First-principles data

1. a-InGaZnO4 (cooling rate 3 K/ps), In atom (neighbours O at 2.05, 2.09, 2.13 and 2.26 Å; nearest metal Ga at 3.19 Å; 2.76 Å from the defect) at an O vacancy (charge +2; the missing O was bonded to 1 In and 2 Ga; nearest metals Ga at 2.4 Å, Zn at 2.7 Å, Ga at 2.7 Å, In at 2.8 Å and Zn at 2.8 Å): r2SCAN meta-GGA (remark: not checked against measurements; a learned potential made the glass; without the cell's charged background, about 0.2 eV higher per unit of positive charge; with the core hole its sign may differ) initial-state ΔBE(In 1s) vs. the In mean in the defect-free film 1.12 eV, defect-induced initial-state shift in the In 1s binding energy of the same atom 0.45 eV